Pb on Ga's site in CuAu-ordered GaAlAs2 (P-4m2) (an ordered alloy) was studied in r2SCAN, where its r_min(Pb–As), charge state q = -1 equals 2.79 Å and its off-center displacement of Pb (charge state -1) equals 0.40 Å.